crystal; symmetry; system; method; result; observed
Nb2S; No. 129; -; r2SCAN+D3(BJ); lowest optical phonon at the zone centre (negative if imaginary) 77.39 cm⁻¹; -
L12 MnNi3; No. 221; (001) biaxial strain, ε = -1.6%; HSE12s; lowest optical phonon at the zone centre (negative if imaginary) 160.5 cm⁻¹; -
AsNO; No. 145; using the PNO cell parameters; r²SCAN; "lowest optical phonon at the zone centre (negative if imaginary) 146.4 cm⁻¹; mean electronic relative permittivity 4.327; long-wavelength refractive index (mean over directions) 2.080; birefringence (extraordinary less ordinary index) 0.037"; -
YGaO2Se; No. 99; -; HSE06; lowest optical phonon at the zone centre (negative if imaginary) 118.6 cm⁻¹; -
CsKPdSi2; No. 187; -; r²SCAN; lowest optical phonon at the zone centre (negative if imaginary) 26.54 cm⁻¹; -
Nb4Ni4SiGe3; No. 107; +0.75% uniaxial strain parallel to [110]; r²SCAN; lowest optical phonon at the zone centre (negative if imaginary) 106.9 cm⁻¹; -
MgP2O6; No. 162; -; PBEsol; "lowest optical phonon at the zone centre (negative if imaginary) 278.6 cm⁻¹; mean electronic relative permittivity 3.235; long-wavelength refractive index (mean over directions) 1.798; birefringence (extraordinary less ordinary index) -0.145"; MgP2O6 (amorphous): refractive index = 1.4974 (at 546.06 nm, melt-quenched glass)
Sc4HfTaCo6; No. 139; -; r²SCAN; lowest optical phonon at the zone centre (negative if imaginary) 90.50 cm⁻¹; -
FePdCu2; P4mm; +2% uniaxial strain along [100], other dimensions held; EAM (force field); lowest optical phonon at the zone centre (negative if imaginary) 112.2 cm⁻¹; -
Lu2InGaN4; No. 38; -; PET-MAD-S 1.6+D3(BJ) (machine-learned potential); lowest optical phonon at the zone centre (negative if imaginary) 56.51 cm⁻¹; -
MgSc2Au; P4/mmm; -; MACE-MPA-0 (machine-learned potential); lowest optical phonon at the zone centre (negative if imaginary) 86.15 cm⁻¹; -
Nb11Os; Immm; -; r²SCAN; lowest optical phonon at the zone centre (negative if imaginary) 112.8 cm⁻¹; -
Zr4V3CrGe4; No. 12; pressure: 10 GPa; r²SCAN; lowest optical phonon at the zone centre (negative if imaginary) 51.28 cm⁻¹; -
CsCl-type FeSi; -; (110) biaxial strain, ε = -2%; CHGNet 0.3.0 (machine-learned potential); lowest optical phonon at the zone centre (negative if imaginary) 70.38 cm⁻¹; -
ordered Cs0.5K0.5H; No. 160; -; PBEsol; "lowest optical phonon at the zone centre (negative if imaginary) 57.67 cm⁻¹; mean electronic relative permittivity 3.176; long-wavelength refractive index (mean over directions) 1.782; birefringence (extraordinary less ordinary index) 0.034"; -
CaCuAl4Ge2; R-3m; -; PET-OMat-S (machine-learned potential); lowest optical phonon at the zone centre (negative if imaginary) 71.05 cm⁻¹; -